Computed values

| Crystal | Case | Functional | Remark | Equilibrium length of the newly formed Cl-La bond in the optimized product structure [Å] |
|---|---|---|---|---|
| LaF₃(0001) facet | ligand transfer F* + SiHCl3 → Cl* + SiHFCl2, which hands Cl to a top La atom (originally bonded to 9 F), 1.33 nm² cell | r2SCAN+rVV10 | other bonds change too | 2.92 |